Simulation summary

AtFr (Pm-3m), Br at the At position (Br_At), 1 of 16 replaced
functional: LAK
remark: doubtful: it includes the strain energy of another functional's geometry
substitution energy E_sub: -0.59 eV

Hf4S5SeTe2 (Pm), sheet, 1 layer
functional: rev-vdW-DF2
formation energy per atom: -1.37 eV per atom

CsCl-type RhIn (Pm-3m), Ta substituting for Rh, 3.12% Ta
functional: DFT (r2SCAN)
mean density of states in a window of roughly ±0.4 eV centred on EF: 0.440 states/eV per atom

O4SnZr(010) surface (C2/c), slab thickness = 10.6 Å
functional: HISS
remark: doubtful: it includes the strain energy of another functional's geometry
surface energy γ: 0.85 J/m²